According to PBEsol, P_N in Nb₂WCN₂ (P6̄m2, hexagonal) (on 1 of 8 sublattice sites) has a substitutional energy of 2.13 eV. According to r²SCAN+D4+SOC, P_As[0] in La₈As₃PSe₄ (R3̄m, rhombohedral) (supercell size: 32 atoms, reference: pure elements) (remark: doubtful: it includes the strain energy of another functional's geometry) has a formation energy of -0.05 eV. At the PBEsol level, In substituting for Sn (4-fold site) in Ca2Pt4ZnSn3 (C222) (1 in 9) shows a lattice parameter a of 5.921 Å, a unit cell dimension b of 5.937 Å, a c of 11.72 Å and an avg. dopant–NN distance (4 neighbors) of 2.678 Å. At the HSE06 level, the (001) surface of CeRuSn (C2/m) (14.4 Å film) shows a DOS near E_F (about ±0.2 eV) of 0.387 states/eV per atom. According to BEEF-vdW, Ge substituting for C (next to 3 Si and 1 Ti) in NbTi2Si2C5 (P3m1) (1 in 15) has a DOS near E_F (about ±0.4 eV) of 0.317 states/eV per atom. According to HSE06+D3(BJ), a freestanding sheet of Hf₂TaSe₄Te₂ (C2/m, monoclinic) (2-layer) has a DOS near E_F (about ±0.2 eV) of 0.261 states/eV per atom. According to WC, a neutral Al vacancy in TiAlN2 (I-42d) (32-atom cell) has a DOS near E_F (about ±0.4 eV) of 0.435 states/eV per atom. At the HISS level, AgAl (Fd-3m) shows a computed band gap of 0.00 eV. According to LDA, Sc₇InN₈ (P4/mmm, tetragonal) (remark: doubtful: it includes the strain energy of another functional's geometry) has a formation energy from the elements of -2.01 eV per atom. At the BEEF-vdW level, a (101̄0) slab of WNi₂ (P6/mmm, hexagonal) (14.0 Å slab) shows a γ_surf of 2.63 J m⁻². At the r2SCAN level, a sheet of PbSnSSe (Pm) (1 layer) (remark: doubtful) shows a conduction band minimum below the vacuum level of 4.00 eV. At the PBEsol level, MnCu₂Ga₃ (P4/mmm, tetragonal) shows a net spin moment of 0.41 μB per atom.